At the HSE06 level, Ba₂LuInSe₅ in No. 36 shows an electronic permittivity of 5.90, a refractive index of 2.43, a birefringence of 0.083, a reflectance below the gap of 0.174 and an electronic polarisability of 39.0 Å³ per formula unit.
At the HSE06 level, Dy2Cu(SO4)2(TeO3)2 in P-1 shows an electronic permittivity of 3.31, a refractive index of 1.82, a birefringence of 0.116, a reflectance below the gap of 0.084 and an electronic polarisability of 29.0 Å³ per formula unit.
At the r2SCAN and r2SCAN+rVV10 level, KZnSb in P63/mmc shows an electronic permittivity of 9.40, an ionic permittivity of 2.99, a refractive index of 3.07, a birefringence of 1.265, a reflectance below the gap of 0.258 and an electronic polarisability of 16.0 Å³ per formula unit.
According to HSE06, CaFeSi₂O₆ in No. 15 has an electronic permittivity of 3.00, a refractive index of 1.73, a birefringence of 0.029, a reflectance below the gap of 0.072 and an electronic polarisability of 10.8 Å³ per formula unit. Experiment gives it a refractive index of 1.73 (hedenbergite (clinopyroxene), at 589 nm, anisotropic crystal) and a size of the birefringence of 0.027 (hedenbergite, at 589 nm).
According to r2SCAN, rubidium monofluorophosphate in No. 62 has an electronic permittivity of 2.23, an ionic permittivity of 3.74, a refractive index of 1.49, a birefringence of 0.024, a reflectance below the gap of 0.039 and an electronic polarisability of 8.81 Å³ per formula unit.
At the HSE06 level, Ag2Zr3OF12 in R-3m shows an electronic permittivity of 2.75, a refractive index of 1.66, a birefringence of 0.002, a reflectance below the gap of 0.061 and an electronic polarisability of 20.0 Å³ per formula unit.
According to r2SCAN, LiLa(CN2)2 in P21/m has an electronic permittivity of 4.02, an ionic permittivity of 7.09, a refractive index of 2.00, a birefringence of 0.382, a reflectance below the gap of 0.112 and an electronic polarisability of 12.2 Å³ per formula unit.
At the HSE06 level, silver tetrathiophosphate in No. 218 shows an electronic permittivity of 6.06, a refractive index of 2.46, a birefringence of 0.000, a reflectance below the gap of 0.178 and an electronic polarisability of 24.9 Å³ per formula unit.